## InAlAs₂ (space group #156), -3% biaxial strain in the (11-20) plane
GW (G₀W₀@r2SCAN) results
calculated minimum direct band gap: 1.691 eV